Simulation summary

| formula | case | theory | remark | solution energy (taking up hexagonal Nd2O3 and giving off monoclinic HfO2) [eV per Nd] |
|---|---|---|---|---|
| a free-standing (001) film of 6 cation layers cut from polar orthorhombic (Pca21) HfO2 | polar axis c, 1×2 cell, with 2 × (OH⁻ added on the positive face and H⁺ added on the negative face), doped with 2 Nd for Hf and 1 O vacancy per 52 Å² cell, dopants in the outermost cation layer at the polarization's negative face | LDA on r2SCAN+rVV10 geometries | not checked against measurements | -0.655 |